Simulation summary

With PET-OMat-S (machine-learned potential), we obtain for ordered CdS0.5Te0.5 (Pmn2_1, orthorhombic) (under 1.5 GPa pressure) (remark: without LO-TO splitting) a highest-frequency Γ mode without LO–TO splitting of 266 1/cm.
Calculations on Sn2Ge7Si (Imm2) with optPBE-vdW yield an electronic density of states near the Fermi level (within about 0.4 eV) of 0.068 states/eV per atom.
Calculations on Na7NbO6 (R3, rhombohedral) with GGA-PBEsol yield a volume of 13.0 Å^3/atom.
With HSE, we obtain for C40 CrSi2 (P6_222, hexagonal) (+4.5% [11-20] uniaxial strain) an average strain perpendicular to the loading direction of -0.655 %.
Calculations on Cd3Mn3S2Se4 (P-3m1, trigonal) with r²SCAN (remark: not the ground state) yield a lowest Γ-point phonon frequency excluding acoustic modes (imaginary reported as negative) of 40.51 1/cm.
With HSE, we obtain for omega-Mo an electronic density of states near the Fermi level (within about 0.2 eV) of 1.223 states/eV per atom and a ⟨v_F⟩ of 3.793 10⁵ m/s.
Calculations on W5TaAl2 (P-4m2, tetragonal) with r2SCAN+SOC yield a computed bandgap of 0.00 eV.
With r²SCAN, we obtain for AuSnSb (P3m1) (at 1.5 GPa) a volume of 24.3 Å^3/atom.
With HSE, we obtain for half-Heusler MnCoTe (remark: doubtful: the run may have ended in a false, metastable or unconverged electronic or spin state; without LO-TO splitting) a highest-frequency Γ mode without LO–TO splitting of 239 1/cm.
With PET-OMat-S+D3(BJ) (machine-learned potential), we obtain for BaIn2TeSe3 (C2) (-2% biaxial strain in the (100) plane) an E_strained − E_unstrained of 4.324 meV atom⁻¹ and an average in-plane stress (tensile positive) of -1.106 GPa.
With HSE, we obtain for Ta2TiCo9 (P-3m1, trigonal) (under biaxial strain of +3% in the (0001) plane) a computed bandgap of 0.00 eV.
Calculations on ordered Ge0.6Si0.4 (R-3m, rhombohedral) (under biaxial strain of +1.5% in the (0001) plane) with HSE yield a volume of 22.3 Å^3/atom.
Calculations on InAlO3 (R32, rhombohedral) with r²SCAN yield a m_e* of 0.29 mₑ.
Calculations on InSn (P4/mmm, tetragonal) (+1% [100] uniaxial strain) with LDA (remark: doubtful: the k-mesh, or the interpolation on it, may be too coarse) yield an E_strained − E_unstrained of 0.762 meV atom⁻¹ and a σ_uniaxial (tensile > 0) of 0.790 GPa.
Calculations on HfAuGa (F-43m) with PET-OMAD-S (machine-learned potential) yield a VRH shear modulus G of 53.92 GPa, a Hill-averaged Young's modulus of 142.7 GPa, an elastic stiffness coefficient c11 of 184.6 GPa, an elastic stiffness coefficient c12 of 109.3 GPa, an elastic stiffness coefficient c44 of 68.63 GPa and a Voigt-Reuss-Hill Poisson ratio ν_VRH of 0.323.
Calculations on MgCN2 (P63/mmc) (at 4.5 GPa) with HSE06+BSE yield a binding energy of the first direct exciton of 1.179 eV and a real part of the complex refractive index at 589 nm with excitonic effects of 1.899.
Calculations on Ba2CaAl2As4 (C2/m, monoclinic) with GGA-PBEsol yield a volume of 26.2 Å^3/atom.
With GGA-PBEsol, we obtain for Ga3ScO6 (R-3, rhombohedral) a Debye temperature Θ_D from the average sound velocity of 474.9 K.
With MACE-MPA-0+D3(BJ) (machine-learned potential), we obtain for ZnGa2SeSTe2 (P1, triclinic) ((100) plane strained biaxially by -3%, remaining dimensions unchanged) an E_strained − E_unstrained of 16.11 meV atom⁻¹ and an average in-plane stress (tensile positive) of -3.484 GPa.
With PET-MAD-S 1.6 (machine-learned potential), we obtain for Al7P6As (R3m) a VRH shear modulus G of 46.24 GPa, a Hill-averaged Young's modulus of 115.8 GPa, an elastic stiffness coefficient c11 of 148.8 GPa, an elastic stiffness coefficient c12 of 47.51 GPa, an elastic stiffness coefficient c13 of 37.60 GPa and an elastic stiffness coefficient c33 of 159.3 GPa.
Calculations on ordered Mg0.2Zn0.8O (R-3m, rhombohedral) with GGA-PBEsol yield a ΔH_f of -1.64 eV per atom.
Calculations on Rb2AgZrOF5 (I4mm, tetragonal) with GGA-PBEsol yield a lowest Γ-point phonon frequency excluding acoustic modes (imaginary reported as negative) of -67.08 1/cm, a direction-averaged optical dielectric constant of 2.680, a directionally averaged long-wavelength refractive index of 1.637 and a birefringence (n_e − n_o) of 0.124.
Calculations on MoNi3Al2 (P4/mmm) with r²SCAN yield a volume of 12.1 Å^3/atom.
Calculations on K2NaSbS2Se2 (Fmm2, orthorhombic) with WC (remark: doubtful: it includes the strain energy of another functional's geometry) yield an enthalpy of mixing ΔH_mix from the Fmm2 end members Na3SbS2Se2 and K3SbS2Se2 of -1.050 meV atom⁻¹.
With GGA-PBEsol, we obtain for Ba3Sr (P-6m2) (remark: doubtful) a ⟨v_F⟩ of 1.980 10⁵ m/s.
Calculations on Ba2HgTe2F2 (P-4m2, tetragonal) with LAK (remark: doubtful: it includes the strain energy of another functional's geometry) yield a ΔH_f of -2.41 eV per atom.
With GGA-PBEsol, we obtain for TaMo3 (Fm-3m, cubic) an intrinsic resistivity at 300 K of 5.8 micro-ohm cm.
With PBEsol+SOC, we obtain for ZrCrAu8 (P4/m, tetragonal) (in the ZrTiAu8 lattice) a computed bandgap of 0.00 eV.
With PET-OMat-S (machine-learned potential), we obtain for CsAcSeTe (R3m, rhombohedral) (-0.8% [0001] uniaxial strain) an E_strained − E_unstrained of 0.248 meV atom⁻¹ and a σ_uniaxial (tensile > 0) of -0.241 GPa.
Calculations on YScInAl (P4mm, tetragonal) with HSE yield an elastic stiffness coefficient c13 of 62.02 GPa, an elastic stiffness coefficient c33 of 80.96 GPa, an elastic stiffness coefficient c44 of 64.81 GPa and a Voigt-Reuss-Hill Poisson ratio ν_VRH of 0.298.
With GGA-PBEsol, we obtain for MgCd3S2Se2 (R3m, rhombohedral) (under 3 GPa pressure) a volume of 24.6 Å^3/atom.
With r²SCAN, we obtain for VGe2 (I4/mmm, tetragonal) a density of 7.502 g/cc, an average distance from each atom to its closest neighbor of 2.637 angstrom, a unit-cell edge length a of 3.260 angstrom, a c-axis length of 8.175 angstrom and an average V-site bond length (10 nearest neighbors) of 2.677 angstrom.